Relaxed structures from a DFT study of these cases:
- C on O's site with added H near the interface of amorphous Al2O3 on amorphous InGa3Zn2O8
- C on O's site near the interface of amorphous Al2O3 on amorphous InGa3Zn2O8

They can include metastable forms and reference structures, such as a clean host or a free molecule. Learned potentials proposed many of the starting structures, and made any amorphous part.

A periodic cell (Al52CGa30HIn10O157Zn20, net moment 1 μB), relaxed in r2SCAN:
271
Lattice="11 0 0 0 11 0 0 0 25.3497" pbc="T T T"
Ga 8.371 3.849 0.187
O 7.873 9.351 0.211
O 0.288 9.87 0.26
In 2.531 3.894 0.433
Zn 7.592 0.317 0.702
Zn 3.608 0.64 0.678
O 5.633 7.181 0.738
Ga 9.595 9.054 0.904
Ga 5.56 5.226 0.972
Ga 3.439 7.329 1.02
O 8.948 5.409 1.109
O 5.807 3.177 1.209
O 3.703 5.458 1.153
In 10.975 6.154 1.206
O 1.511 7.691 1.179
O 9.05 2.744 1.519
O 0.406 0.941 1.727
O 3.019 2.268 1.665
Zn 10.989 2.826 1.66
O 3.307 10.051 1.71
Zn 1.452 9.66 1.884
O 8.996 10.515 2.109
O 6.286 0.316 2.159
O 0.827 4.443 2.275
O 9.865 7.748 2.299
Ga 6.035 2.057 2.612
Zn 8.285 6.359 2.699
O 6.025 5.5 2.816
O 3.926 7.788 2.808
Ga 10.323 0.325 3.107
Zn 8.783 3.57 3.189
O 7.274 7.939 3.185
Ga 2.836 1.974 3.445
Ga 5.613 7.269 3.381
Ga 3.835 9.811 3.447
In 7.291 9.972 3.449
O 0.381 9.775 3.577
O 7.332 2.409 3.881
O 4.666 2.48 3.883
Zn 4.821 4.54 3.939
O 1.007 6.716 3.878
Ga 10.71 8.014 3.94
Ga 1.308 4.807 4.02
O 2.843 0.301 4.1
O 10.046 1.811 4.199
O 8.897 5.168 4.16
Zn 2.847 7.103 4.45
O 5.417 9.729 4.385
O 1.747 2.905 4.549
O 3.131 5.149 4.656
O 8.671 10.633 4.905
Ga 8.348 1.47 5.137
O 2.948 8.921 5.077
Zn 1.574 10.328 5.122
O 5.058 7.202 5.205
Ga 5.509 2.421 5.587
O 5.993 4.205 5.581
O 10.004 7.931 5.616
Zn 10.867 2.843 5.743
O 0.61 4.698 5.777
In 8.056 4.905 6.037
Ga 4.624 8.898 6.003
O 6.712 1.15 6.143
O 8.878 2.8 6.397
In 2.52 3.954 6.49
Zn 5.275 5.87 6.522
Zn 10.856 6.33 6.554
In 9.108 9.543 6.686
O 0.472 10.301 6.658
O 4.075 2.52 6.774
O 4.538 10.54 6.976
O 7.051 9.185 7.18
O 1.001 2.488 7.437
O 1.437 7.105 7.392
O 9.518 5.366 7.474
Ga 6.311 10.841 7.463
O 3.786 5.212 7.742
C 6.828 6.03 7.743
Ga 0.831 8.756 7.736
Zn 1.447 0.591 7.766
H 7.763 6.588 7.776
O 4.202 8.159 7.847
O 8.854 0.182 8.158
In 8.128 2.187 8.314
O 10.095 8.677 8.408
Ga 4.439 1.974 8.477
O 6.173 1.335 8.708
Zn 2.873 6.856 8.722
Ga 3.824 9.906 8.655
O 6.91 4.892 8.758
O 1.966 9.662 8.822
O 3.145 0.804 8.923
In 6.15 7.937 8.87
Ga 5.056 4.914 9.127
Ga 0.34 2.808 9.165
Zn 9.004 5.128 9.26
O 9.564 3.23 9.541
O 5.509 9.891 9.548
O 0.223 0.964 9.726
O 4.467 3.296 9.791
O 1.578 4.015 9.846
Ga 9.576 0.019 9.891
Ga 9.486 8.012 9.988
O 4.688 6.459 10.051
O 7.723 7.667 10.191
Zn 1.873 0.094 10.365
O 9.942 6.3 10.511
Zn 6.318 0.343 10.591
O 8.193 1.047 10.641
O 1.945 7.037 10.592
Ga 2.98 3.36 10.911
O 9.926 9.547 11.026
In 0.699 5.465 11.23
O 2.989 9.824 11.266
O 2.41 1.743 11.547
In 9.146 2.625 11.725
Zn 7.891 6.37 11.737
Ga 4.439 6.415 11.887
Ga 2.159 8.344 11.899
O 5.295 1.064 12.079
O 10.957 3.611 12.074
O 8.132 4.477 12.117
O 3.506 4.718 12.074
Zn 3.679 0.152 12.511
O 6.1 6.905 12.467
O 10.275 1.066 12.839
Ga 1.056 1.497 12.831
Ga 9.876 9.157 12.892
O 3.464 7.539 13.004
O 8.537 7.874 13.026
O 0.638 8.375 13.045
O 0.688 5.687 13.335
Ga 6.177 1.881 13.432
O 1.978 0.016 13.501
O 8.021 2.139 13.65
Ga 6.772 8.266 13.574
O 5.972 3.694 13.69
Zn 4.095 4.133 13.787
Al 7.809 4.127 13.828
O 6.572 10.062 13.794
Al 0.157 4.096 13.855
O 1.364 2.796 14.032
Al 0.729 7.107 14.319
O 9.725 10.055 14.491
Ga 9.435 0.963 14.612
O 9.529 4.058 14.588
O 7.499 5.633 14.802
Al 3.762 7.545 14.854
O 4.21 5.735 15.006
O 5.517 1.379 15.139
O 5.782 7.642 15.114
O 3.428 9.34 15.122
Al 2.05 10.483 15.157
O 2.117 6.861 15.317
Al 6.484 10.863 15.335
O 10.362 7.307 15.374
O 3.311 3.455 15.521
Al 5.882 5.817 15.633
Al 8.795 6.517 15.727
Al 1.506 2.536 15.815
O 8.072 0.401 15.93
O 10.564 1.937 15.884
O 0.847 4.324 15.85
Al 2.548 5.166 15.858
O 2.33 0.978 16.04
Al 9.984 9.018 15.996
O 0.73 9.665 16.047
O 8.292 8.235 16.1
Al 4.819 2.724 16.179
Al 9.845 3.595 16.378
O 5.845 4.154 16.488
O 5.785 9.824 16.548
Al 6.632 8.232 16.76
Al 4.123 9.383 16.774
O 9.041 5.21 16.934
O 8.149 2.901 16.959
O 4.109 7.666 17.029
O 6.732 6.391 17.192
Al 7.368 4.453 17.368
Al 8.036 1.242 17.492
O 2.656 5.318 17.605
O 4.385 1.973 17.672
O 2.961 10.23 17.661
O 1.63 2.598 17.762
Al 1.218 9.647 17.777
Al 2.762 1.056 17.916
O 10.264 9.145 18.089
O 10.409 3.498 18.187
Al 2.936 6.99 18.153
O 1.483 7.983 18.244
O 6.615 0.639 18.342
Al 1.284 4.359 18.35
O 9.449 0.848 18.482
Al 0.01 1.832 18.529
O 6.942 8.556 18.486
O 0.983 0.242 18.572
O 0.216 5.755 18.583
Al 9.557 5.08 18.949
Al 7.34 6.852 18.949
Al 10.841 7.456 18.961
O 7.602 4.8 19.091
O 9.088 6.888 19.09
Al 5.217 1.576 19.218
Al 9.547 10.278 19.339
Al 6.466 10.079 19.402
O 4.803 9.368 19.633
O 3.472 0.963 19.676
O 3.547 6.81 19.778
O 6.054 2.921 20.13
O 1.986 4.258 20.064
O 6.046 6.452 20.099
O 0.566 1.919 20.241
O 8.059 10.12 20.229
Al 1.086 0.17 20.469
Al 6.234 4.709 20.528
O 5.788 0.471 20.625
Al 4.994 7.848 20.63
O 2.197 9.754 20.581
O 9.885 4.704 20.664
O 0.279 7.505 20.68
Al 3.875 10.491 20.672
Al 3.037 5.506 20.827
O 10.543 10.333 20.76
Al 1.414 3.038 21.239
O 4.461 4.606 21.391
Al 6.66 1.819 21.481
Al 0.14 5.828 21.538
Al 1.825 8.159 21.528
O 6.346 8.616 21.579
O 8.343 2.341 21.947
O 1.895 6.26 21.931
O 3.686 8.205 21.884
Al 7.71 9.585 21.889
O 7.278 4.878 22.028
Al 8.964 4.211 22.128
O 1.104 0.415 22.267
O 2.783 2.448 22.252
O 0.521 3.992 22.381
O 4.012 10.928 22.48
Al 10.725 10.177 22.582
Al 4.221 3.397 22.666
O 9.197 9.052 22.706
O 7.2 0.106 22.846
O 5.712 2.463 22.841
O 9.859 6.021 22.758
Al 2.581 0.82 23.042
O 0.919 8.834 23.029
Al 8.546 1.374 23.449
Al 6.656 5.756 23.446
O 5.086 6.388 23.428
Al 9.323 7.465 23.534
Al 4.291 7.905 23.486
Al 5.471 10.801 23.524
O 10.037 0.469 23.865
O 9.344 3.719 23.906
O 7.656 7.105 24.03
Al 0.11 3.939 24.055
O 5.466 9.137 24.137
O 4.11 3.487 24.426
O 2.97 8.006 24.645
O 2.175 0.514 24.691
Al 5.759 2.596 24.768
O 6.697 4.563 24.819
Al 1.143 8.373 24.77
O 5.176 0.864 24.897
O 7.584 1.915 24.85
O 0.981 5.149 24.974
O 10.349 7.68 24.968
O 0.601 2.569 25.054
Al 6.654 8.186 25.06
Al 0.467 0.723 25.212

A periodic cell (Al52CGa30HIn10O157Zn20, net moment 1 μB), relaxed in r2SCAN:
271
Lattice="11 0 0 0 11 0 0 0 25.3497" pbc="T T T"
Ga 8.371 3.87 0.201
O 7.888 9.375 0.215
O 0.318 9.895 0.287
In 2.537 3.904 0.417
Zn 7.606 0.336 0.687
Zn 3.63 0.617 0.679
O 5.578 7.212 0.671
Ga 5.572 5.263 0.928
Ga 9.614 9.085 0.9
Ga 3.497 7.353 1.035
O 8.968 5.432 1.104
O 5.814 3.178 1.198
O 3.711 5.451 1.198
In 10.989 6.185 1.195
O 1.55 7.708 1.204
O 2.998 2.259 1.628
O 9.015 2.772 1.56
Zn 10.953 2.871 1.652
O 3.359 10.031 1.741
O 0.411 0.992 1.758
Zn 1.492 9.673 1.903
O 6.29 0.305 2.128
O 9.028 10.544 2.118
O 0.814 4.476 2.268
O 9.867 7.775 2.277
Ga 6.036 2.041 2.59
Zn 8.291 6.329 2.716
O 6.038 5.514 2.759
O 3.987 7.768 2.861
Ga 10.335 0.371 3.135
O 7.287 7.942 3.105
Zn 8.725 3.563 3.252
Ga 2.791 1.942 3.4
In 7.321 9.971 3.403
Ga 5.669 7.237 3.476
Ga 3.909 9.806 3.488
O 0.411 9.818 3.586
Zn 4.678 4.496 3.662
O 4.614 2.452 3.8
O 7.273 2.395 3.917
O 0.932 6.74 3.9
Ga 10.676 8.088 3.91
Ga 1.266 4.825 4.016
O 2.874 0.287 4.106
O 8.763 5.157 4.24
O 9.976 1.822 4.258
Zn 2.751 7.18 4.37
O 5.494 9.719 4.408
O 1.753 2.942 4.506
O 3.113 5.239 4.626
O 8.589 10.637 4.949
O 3.086 8.891 5.137
Zn 1.659 10.261 5.139
Ga 8.267 1.468 5.219
O 5.374 7.181 5.342
O 5.771 4.279 5.362
Ga 5.432 2.467 5.519
O 9.985 8.026 5.578
O 0.493 4.692 5.742
Zn 10.686 2.89 5.794
In 7.819 4.883 6.096
Ga 4.838 8.868 6.074
O 6.61 1.21 6.156
Zn 4.686 5.666 6.215
O 8.778 2.825 6.484
In 2.357 3.851 6.47
Zn 10.763 6.362 6.451
O 0.535 10.364 6.645
O 4.014 2.538 6.743
In 8.914 9.436 6.665
O 4.591 10.521 7.032
O 6.88 9.093 7.215
O 0.919 2.503 7.412
O 9.214 5.84 7.369
O 1.251 7.167 7.41
Ga 6.392 10.897 7.512
O 3.419 5.281 7.646
Zn 1.482 0.647 7.677
Ga 0.749 8.848 7.731
O 4.276 8.079 7.877
C 6.607 5.025 8.035
O 8.521 0.184 8.056
H 6.912 6.088 8.147
Ga 4.375 1.943 8.435
In 8.038 2.304 8.474
O 10.022 8.988 8.502
Ga 3.824 9.884 8.644
Zn 2.71 6.969 8.719
O 6.088 1.344 8.755
O 3.062 0.765 8.865
Ga 4.84 4.931 8.869
O 2.02 9.465 8.885
O 7.376 4.273 9.013
Zn 9.171 5.151 9.117
In 6.039 7.972 9.088
Ga 0.389 2.712 9.209
O 9.688 3.236 9.539
O 0.174 0.831 9.593
O 4.354 3.325 9.673
O 5.427 9.893 9.694
Ga 9.495 10.909 9.714
O 1.574 3.971 9.852
O 4.669 6.414 10.003
O 7.747 7.423 10.024
Ga 9.482 7.98 9.965
Zn 1.801 10.984 10.32
O 10.062 6.31 10.412
O 8.202 1.089 10.533
Zn 6.285 0.413 10.612
O 2.006 6.982 10.647
Ga 2.982 3.32 10.904
O 9.771 9.529 11.028
In 0.724 5.42 11.247
O 2.943 9.819 11.307
O 2.354 1.697 11.487
In 9.161 2.618 11.702
Zn 7.832 6.298 11.711
Ga 4.377 6.383 11.833
Ga 2.145 8.325 11.929
O 5.251 1.12 12.09
O 10.977 3.576 12.098
O 8.177 4.465 12.149
O 3.49 4.674 12.076
O 6.053 6.937 12.372
Zn 3.64 0.173 12.495
O 10.259 1.059 12.834
Ga 1.038 1.498 12.821
Ga 9.826 9.13 12.879
O 3.451 7.504 13.013
O 8.489 7.839 12.977
O 0.601 8.356 13.039
O 0.679 5.668 13.347
Ga 6.165 1.899 13.444
O 1.956 0.027 13.514
Ga 6.733 8.251 13.537
O 8.012 2.125 13.638
O 5.978 3.711 13.708
Zn 4.091 4.126 13.794
Al 7.827 4.109 13.843
O 6.559 10.052 13.774
Al 0.164 4.076 13.877
O 1.379 2.778 14.039
Al 0.716 7.094 14.32
O 9.705 10.035 14.476
Ga 9.432 0.951 14.603
O 9.533 4.032 14.605
O 7.503 5.625 14.802
Al 3.752 7.529 14.852
O 4.202 5.722 15.018
O 5.517 1.375 15.146
O 5.775 7.624 15.091
O 3.409 9.327 15.12
Al 2.038 10.48 15.158
O 2.105 6.851 15.322
Al 6.482 10.853 15.317
O 10.348 7.298 15.374
O 3.312 3.445 15.533
Al 5.881 5.801 15.627
Al 8.783 6.513 15.741
Al 1.514 2.522 15.821
O 8.068 0.39 15.923
O 10.565 1.919 15.891
O 0.849 4.31 15.854
Al 2.545 5.157 15.864
Al 9.974 9.013 15.983
O 2.336 0.964 16.054
O 8.285 8.234 16.102
O 0.715 9.666 16.05
Al 4.818 2.715 16.189
Al 9.845 3.578 16.387
O 5.845 4.145 16.498
O 5.777 9.816 16.529
Al 6.62 8.226 16.75
Al 4.114 9.379 16.764
O 9.04 5.199 16.941
O 8.148 2.888 16.964
O 4.115 7.661 17.027
O 6.734 6.388 17.184
Al 7.369 4.441 17.372
Al 8.035 1.227 17.488
O 2.655 5.314 17.611
O 4.386 1.965 17.683
O 2.96 10.217 17.671
O 1.632 2.592 17.768
Al 1.212 9.641 17.78
Al 2.764 1.046 17.924
O 10.269 9.14 18.104
O 10.41 3.493 18.193
Al 2.94 6.988 18.153
O 1.484 7.976 18.244
O 6.614 0.628 18.341
Al 1.284 4.354 18.354
O 9.448 0.842 18.483
Al 0.011 1.827 18.529
O 6.933 8.554 18.476
O 0.983 0.237 18.578
O 0.216 5.752 18.589
Al 9.556 5.08 18.948
Al 7.339 6.854 18.941
Al 10.842 7.455 18.962
O 7.602 4.798 19.091
O 9.086 6.888 19.087
Al 5.221 1.569 19.225
Al 9.553 10.276 19.345
Al 6.468 10.074 19.401
O 4.808 9.367 19.643
O 3.474 0.957 19.686
O 3.55 6.813 19.78
O 6.063 2.919 20.131
O 1.985 4.258 20.069
O 6.05 6.452 20.096
O 0.567 1.921 20.243
O 8.062 10.109 20.226
Al 1.088 0.174 20.473
Al 6.24 4.709 20.523
O 5.801 0.471 20.631
Al 5 7.846 20.636
O 2.191 9.753 20.585
O 9.884 4.716 20.668
O 0.278 7.51 20.684
Al 3.868 10.48 20.677
Al 3.04 5.507 20.825
O 10.541 10.344 20.772
Al 1.413 3.039 21.244
O 4.466 4.605 21.379
Al 6.673 1.821 21.48
Al 0.141 5.835 21.538
Al 1.828 8.162 21.532
O 6.357 8.61 21.585
O 8.355 2.35 21.949
O 1.898 6.262 21.931
O 3.689 8.218 21.887
Al 7.718 9.587 21.889
O 7.287 4.884 22.025
Al 8.97 4.212 22.13
O 1.109 0.427 22.271
O 2.786 2.46 22.261
O 0.514 3.992 22.382
O 4.011 10.937 22.478
Al 10.734 10.188 22.591
Al 4.231 3.405 22.66
O 9.205 9.062 22.714
O 7.214 0.118 22.842
O 5.72 2.466 22.839
O 9.871 6.029 22.772
Al 2.586 0.831 23.047
O 0.932 8.848 23.038
Al 6.67 5.779 23.431
O 5.095 6.396 23.391
Al 8.56 1.386 23.451
Al 9.339 7.477 23.542
Al 4.304 7.916 23.486
Al 5.479 10.82 23.508
O 10.046 0.477 23.882
O 9.341 3.732 23.917
O 7.667 7.125 24.039
Al 0.106 3.96 24.056
O 5.479 9.159 24.123
O 4.125 3.515 24.419
O 2.183 0.53 24.699
O 2.989 8.015 24.652
O 7.593 1.931 24.848
Al 5.763 2.602 24.765
O 6.707 4.593 24.815
Al 1.173 8.395 24.781
O 5.178 0.874 24.886
O 0.994 5.166 24.967
O 10.376 7.708 24.968
O 0.589 2.589 25.062
Al 6.662 8.218 25.055
Al 0.48 0.747 25.233

A periodic cell (Al52CGa30HIn10O157Zn20, charge +3), relaxed in r2SCAN:
271
Lattice="11 0 0 0 11 0 0 0 25.3497" pbc="T T T"
Ga 8.416 3.807 0.149
O 7.818 9.407 0.281
O 0.365 9.904 0.283
In 2.571 3.879 0.358
Zn 7.251 0.32 0.596
Zn 3.672 0.722 0.722
O 5.627 7.171 0.75
Ga 9.606 9.143 0.867
Ga 5.696 5.258 0.953
O 8.958 5.379 1.143
Ga 3.513 7.317 1.053
O 5.872 3.255 1.227
In 10.974 6.196 1.175
O 3.759 5.375 1.331
O 1.573 7.7 1.264
O 9.122 2.739 1.514
Zn 0.068 2.901 1.621
O 0.504 1.019 1.7
O 3.117 2.381 1.764
O 3.393 10.173 1.837
Zn 1.553 9.691 1.869
O 9.088 10.482 2.176
O 6.41 0.572 2.34
O 9.888 7.796 2.252
O 0.775 4.544 2.368
Zn 8.314 6.455 2.643
Ga 6.149 2.321 2.747
O 3.99 7.786 2.848
O 6.023 5.49 2.879
Ga 10.401 0.407 3.028
Zn 8.907 3.723 3.07
O 7.285 7.989 3.125
Zn 4.254 4.71 3.226
In 7.376 10.021 3.404
Ga 2.935 2.063 3.539
Ga 5.676 7.254 3.464
O 0.487 9.874 3.592
Ga 3.954 9.964 3.554
Ga 10.65 8.196 3.868
O 4.722 2.829 3.983
O 7.361 2.835 4.08
Ga 1.214 4.901 4.107
O 9.019 5.286 4.114
O 0.879 6.822 4.119
O 10.011 1.814 4.156
O 2.987 0.44 4.279
Zn 2.714 7.335 4.305
O 5.551 9.825 4.417
O 1.777 3 4.599
O 3.094 5.351 4.654
O 8.51 10.762 5.014
O 3.133 9.009 5.13
Ga 8.294 1.592 5.178
Zn 1.677 10.341 5.155
O 5.357 7.276 5.317
O 9.89 8.092 5.51
Zn 10.919 2.698 5.651
Ga 5.548 2.769 5.699
O 0.445 4.679 5.821
In 8.249 4.713 5.894
Ga 4.907 8.985 6.045
Zn 4.371 5.994 6.21
Zn 10.941 6.515 6.233
O 6.12 4.612 6.315
O 6.773 1.597 6.365
O 9.078 2.824 6.439
In 2.305 3.83 6.598
In 9.007 9.579 6.655
O 0.525 10.343 6.67
O 4.064 2.627 6.804
H 8.762 6.865 7.25
O 7.045 8.908 7.226
O 4.799 10.506 7.159
O 9.227 6.018 7.255
O 1.357 7.2 7.311
O 0.921 2.433 7.44
O 3.33 5.283 7.661
Zn 1.456 0.595 7.762
C 6.261 4.956 7.782
O 4.293 8.029 7.831
Ga 0.777 8.825 7.769
Ga 6.486 10.537 8.05
O 8.479 0.08 8.19
O 7.422 4.325 8.21
In 7.948 2.215 8.262
Ga 4.42 1.757 8.391
O 10.027 8.829 8.413
In 6.207 7.289 8.55
Ga 3.917 9.729 8.743
O 3.089 0.609 8.825
Zn 2.71 6.978 8.758
O 6.117 1.288 8.89
Ga 4.679 4.696 8.88
O 2.055 9.343 8.956
Ga 0.246 2.719 9.205
Zn 8.977 5.208 9.222
O 9.502 3.242 9.421
O 0.129 0.817 9.592
O 5.651 9.789 9.635
O 4.231 3.119 9.674
O 1.516 3.903 9.807
O 7.878 7.006 9.825
O 4.742 6.205 9.928
Ga 9.51 7.899 9.936
Ga 9.458 10.945 9.874
O 10.349 6.293 10.11
Zn 1.848 10.963 10.328
O 8.168 1.044 10.641
O 2.244 6.919 10.722
Zn 6.264 0.35 10.766
Ga 2.886 3.21 10.917
O 9.718 9.448 10.981
In 0.8 5.392 11.241
O 3.043 9.787 11.283
O 2.256 1.595 11.471
In 9.107 2.612 11.72
Zn 7.622 6.295 11.737
Ga 4.205 6.398 11.713
O 10.919 3.576 12.033
O 3.377 4.619 12.025
Ga 2.162 8.36 11.975
O 5.171 1.126 12.125
O 8.113 4.478 12.071
O 5.899 6.996 12.284
Zn 3.635 0.104 12.591
O 10.207 1.017 12.795
Ga 0.99 1.399 12.846
O 8.366 7.855 12.863
Ga 9.762 9.072 12.871
O 3.398 7.482 13.05
O 0.547 8.301 12.953
O 0.687 5.632 13.309
Ga 6.114 1.928 13.456
Ga 6.608 8.269 13.484
O 1.908 10.918 13.499
O 7.968 2.138 13.603
O 5.941 3.742 13.651
O 6.481 10.074 13.732
Al 0.14 4.046 13.845
Al 7.794 4.126 13.803
Zn 4.056 4.164 13.757
O 1.349 2.734 13.985
Al 0.699 7.062 14.281
O 9.68 10.009 14.438
O 9.499 4.024 14.547
Ga 9.393 0.933 14.587
O 7.475 5.64 14.75
Al 3.72 7.514 14.882
O 4.173 5.713 15.016
O 5.485 1.386 15.14
O 5.751 7.623 15.068
O 3.393 9.322 15.111
Al 2.01 10.451 15.18
O 2.061 6.839 15.32
O 10.302 7.29 15.284
Al 6.442 10.857 15.297
O 3.276 3.436 15.499
Al 5.86 5.795 15.609
Al 8.75 6.505 15.72
O 10.536 1.906 15.834
Al 1.493 2.508 15.789
O 0.81 4.285 15.792
Al 2.508 5.143 15.848
O 8.04 0.38 15.891
O 2.313 0.953 16.028
Al 9.955 8.993 15.952
O 8.277 8.232 16.086
O 0.679 9.646 16.054
Al 4.78 2.724 16.185
Al 9.832 3.571 16.353
O 5.836 4.139 16.469
O 5.76 9.813 16.513
Al 6.614 8.227 16.727
Al 4.098 9.375 16.758
O 8.14 2.875 16.935
O 9.029 5.188 16.903
O 4.087 7.651 16.994
O 6.731 6.386 17.155
Al 7.362 4.424 17.352
Al 8.032 1.217 17.467
O 2.631 5.299 17.59
O 4.362 1.967 17.679
O 1.608 2.58 17.748
O 2.937 10.209 17.66
Al 1.182 9.625 17.791
Al 2.745 1.039 17.918
Al 2.93 6.971 18.142
O 10.269 9.126 18.131
O 10.392 3.481 18.178
O 6.606 0.633 18.33
O 1.479 7.962 18.252
Al 1.289 4.336 18.366
O 9.436 0.827 18.479
Al 10.997 1.82 18.542
O 6.93 8.556 18.453
O 0.976 0.231 18.588
O 0.219 5.729 18.622
Al 9.552 5.059 18.948
Al 7.342 6.855 18.913
Al 10.836 7.442 18.97
O 7.596 4.783 19.073
O 9.085 6.866 19.073
Al 5.21 1.574 19.217
Al 6.477 10.085 19.367
Al 9.549 10.264 19.358
O 3.474 0.949 19.688
O 4.835 9.365 19.668
O 3.573 6.806 19.761
O 6.046 2.928 20.136
O 2.035 4.236 20.055
O 6.077 6.464 20.099
O 8.05 10.071 20.236
O 0.576 1.919 20.255
Al 1.095 0.171 20.481
Al 6.257 4.719 20.506
O 5.811 0.476 20.635
Al 5.014 7.842 20.643
O 2.206 9.753 20.608
O 9.878 4.705 20.681
O 0.263 7.515 20.697
Al 3.885 10.484 20.681
Al 3.06 5.507 20.812
O 10.539 10.358 20.789
Al 1.453 3.034 21.23
O 4.492 4.635 21.412
Al 6.67 1.831 21.463
Al 0.151 5.829 21.527
Al 1.832 8.15 21.524
O 6.339 8.574 21.686
O 1.909 6.262 21.908
O 3.694 8.186 21.897
Al 7.716 9.557 21.898
O 8.354 2.325 21.956
O 7.3 4.876 22.023
Al 8.965 4.163 22.112
O 1.127 0.415 22.299
O 2.817 2.453 22.264
O 0.58 4.012 22.365
O 4.039 10.93 22.505
Al 4.257 3.401 22.65
Al 10.749 10.175 22.59
O 9.216 9.06 22.734
O 9.935 6.016 22.819
O 7.235 0.079 22.892
O 5.729 2.438 22.856
Al 2.612 0.83 23.042
O 0.949 8.833 23.053
Al 6.697 5.786 23.42
Al 8.571 1.35 23.452
O 5.119 6.395 23.512
Al 9.367 7.472 23.536
Al 4.311 7.909 23.491
Al 5.501 10.795 23.518
O 10.078 0.482 23.903
O 9.396 3.717 23.895
Al 0.147 4.017 24.022
O 7.699 7.12 24.07
O 5.447 9.154 24.195
O 4.167 3.493 24.432
O 2.264 0.588 24.726
O 3.002 7.974 24.693
O 7.621 1.972 24.842
Al 5.826 2.64 24.751
O 6.752 4.573 24.791
Al 1.184 8.387 24.784
O 5.316 0.842 24.978
O 0.686 2.642 25.04
O 1.036 5.191 25
O 10.373 7.729 24.993
Al 6.657 8.191 25.061
Al 0.524 0.765 25.186
